Calculated properties

| compound | space group | method | remark | mixing enthalpy with respect to P-62m Ti3Nb3GeSi2 and P-62m Ti3Ta3GeSi2 [meV atom⁻¹] |
|---|---|---|---|---|
| Ti3TaNb2GeSi2 | Amm2, #38 | LDA+SOC | doubtful: it includes the strain energy of another functional's geometry | 0.195 |